Calculated properties

Sr3Se2Te (P-3m1) by HSE06 → calculated minimum direct band gap 3.208 eV
Ti2PtAu (P4/mmm) by PBEsol → directionally averaged resistivity–mean free path product 6.693 10⁻¹⁶ Ω m², basal-plane ρλ 6.510 10⁻¹⁶ Ω m², ρ × λ parallel to the c axis 7.092 10⁻¹⁶ Ω m², Poisson's ratio ν_H in the Hill approximation 0.326, longitudinal sound speed in the polycrystalline material 4.712 km s⁻¹, polycrystalline transverse sound velocity 2.395 km s⁻¹
In2AlN3 (P3m1), -1.5% uniaxial strain along [0001] by N12 → E(ε) − E(0) 2.729 meV/atom, tension-positive uniaxial stress -4.156 GPa
CdCaTe2 (P4/mmm) by r2SCAN+SOC → calculated band gap E_g 0.00 eV
MoWGe4 (Cmmm) by vdW-DF3-opt1 → formation energy from the elements -0.07 eV per atom
Hf4SnC2Se (P-6m2) by PBEsol → atomic volume 16.2 A^3/atom
CaO2 (Cmcm) by r2SCAN → formation energy from the elements -2.09 eV per atom [observed: CaO2 (I4/mmm): formation enthalpy = -654.82 kJ/mol (298 K)]
LiBSnO4 (I-4) by PBEsol → atomic volume 11.1 A^3/atom